Computed values

When Mg on C's site next to a vacancy of C in C (Fd-3m) (charge -2, spin 1, about D3d symmetry, nucleus: Mg with 6 C at 2.06 to 2.07 Å, part of the defect, 2.06 Å from the atom with the most spin) is calculated with PBEsol on HSE06 geometries (remark: the isotropic part lacks core polarization), the ²⁵Mg isotropic hyperfine coupling constant is 4.69 MHz and the ²⁵Mg axial hyperfine parameter b (A∥ = a + 2b) is -0.17 MHz.
We ran DFT-r2SCAN on the (01-12) surface of TaN (No. 187) (WC-type structure, 16.3 Å slab, cut between atomic planes 0.42 Å apart, with N outermost on one side and Ta on the other, reconstructed in a cell of 2.94 × 11.69 Å, on the side cut with Ta outermost, for the outermost Ta atom) (remark: r2SCAN probably overstates the clean faces' magnetism) and found that its Bader charge is 0.97 e, its shortest Ta-N interatomic distance is 2.124 Å and its local magnetic moment is 0.47 μ_B.
We ran DFT-r2SCAN on Pd at the fcc Cu Σ19(331)[1-10] symmetric tilt grain boundary (solute coverage of one atom per 1.11 nm²) (remark: this method missed its lab check) and found that its minimum segregation energy over all sites, relative to a substitutional site in bulk Cu (negative if bound) is -0.19 eV.
When the aqueous conversion of [Ce(HSO4)(H2O)8]³⁺ (tricapped trigonal prismatic, singlet, ligand bound by 1 sulfuryl O, protonated at sulfuryl O) to [Ce(HSO4)(H2O)7]³⁺ (square antiprismatic, singlet, ligand bound by 1 sulfuryl O, protonated at sulfuryl O) (balanced by liquid water; ligand, in any protonation state: sulfate) is calculated with ωB97M-V/SMD//B3LYP-D4 with no outer waters (remark: not checked against measurements), the ΔG°(25 °C) is -9.2 kJ mol⁻¹.
When H interstitial in amorphous In-Si-O (In:Si = 14:1) (152-atom cell, configuration 6) is calculated with DFT-r2SCAN (remark: a learned potential made the glass; not checked against measurements; the RPA puts such levels lower in energy), the charge transition level ε(+1/-1) below the CBM using the lowest-energy site of each charge state (-1 state restricted to the hydride) is -1.59 eV.
When the etch step F2(g) → F (on 1 O) + F (on 2 Zn) (F2 breaking its F-F bond) on clean a-InGaZnO4 surface (simulation cell of 1.16 nm²) is calculated with r²SCAN+rVV10 (remark: a lower product lies off this path; one patch of a glass that a learned potential made), the Δμ_⊥ per cell (initial surface → adsorbed products, outward positive) is -0.04 e Å.
We ran transition-state theory on RPBE//r²SCAN+rVV10 on the ligand transfer F* + HCl → Cl* + HF, which hands Cl to the added Ga atom (originally bonded to 6 F) on GaF3(01-12) surface with one added formula unit of GaF3 (surface area of 2.01 nm² per cell) (remark: r2SCAN+rVV10 missed its lab check on barriers; a barrierless path may exist; a surface atom is also pulled from its site; the saddle may be that of another motion) and found that its log10 of the rate of passing over the activation barrier in s⁻¹ per available site, gas reactant at 1 Torr, 150 °C is -4.3, its log10 of the rate of passing over the activation barrier in s⁻¹ per available site, gas reactant at 1 Torr, 250 °C is -3.0 and its log10 of the rate of passing over the activation barrier in s⁻¹ per available site, gas reactant at 1 Torr, 350 °C is -2.1.
When an O atom (bonded to 1 Ga and 2 Zn; 3.16 Å from the defect) at an O vacancy (charge +2; the missing O was bonded to 3 Ga; nearest metals Ga at 1.9 Å, Ga at 1.9 Å, Ga at 2.1 Å, Ga at 3.2 Å and Zn at 3.5 Å) in amorphous gallium-zinc oxide (2:1 Ga:Zn) is calculated with HSE06 on r²SCAN geometries (remark: such values missed their lab check; a learned potential made the glass; includes a lasting rearrangement of the glass), the ¹⁷O QCC (C_Q) is 5.59 MHz.
When a substrate-free alpha-Al2O3 film (R-3c corundum) with (0001) orientation and 7 layers of cations (indexed on a 4.8 × 4.8 × 13.0 Å cell, 2×2 cell, bare, 1 Sc for Al per 78 Å² cell, dopants in the middle layers) is calculated with r²SCAN on r²SCAN+rVV10 geometries (remark: not checked against measurements), the solution energy (taking up bixbyite Sc2O3 and giving off corundum) is 1.096 eV per Sc and the abs. change in face-to-face E_vac offset (doped vs. undoped) is 0.16 eV.
We ran r²SCAN+rVV10 on Ge on Mg's site in Mg3CdTe4 (P-43m) (an ordered alloy) and found that its Bader charge of the Ge atom in charge state +2 is 0.53 e, its Bader charge of the Ge atom in charge state +1 is 0.50 e and its Bader charge of the Ge atom in charge state 0 is 0.50 e.
When Ru(acac)3 adsorbed on Al-terminated RuAl(100) precovered with 1.9 CH3CH(CH2)CH3 per nm² (1.61 nm² cell, acac: acetylacetonate) is calculated with RPBE//rev-vdW-DF2 (remark: the same calculation in rev-vdW-DF2 missed its lab check on clean surfaces), the adsorption energy E_ads (negative = bound) is -0.12 eV and the change in adsorption energy relative to the clean surface (positive = weaker binding) is 0.75 eV.
We ran LAK on r²SCAN geometries on a Zn atom (bonded to 4 O; 3.37 Å from the defect) at an O vacancy (charge +2; the missing O was bonded to 2 In and 2 Zn; nearest metals Zn at 2.2 Å, Zn at 2.2 Å, Ga at 2.7 Å, In at 2.8 Å and In at 2.9 Å) in amorphous InGaZnO_x (In/Ga/Zn molar ratio 1/1/4) (remark: such values missed their lab check; a learned potential made the glass) and found that its C_Q(⁶⁷Zn) is 37.9 MHz.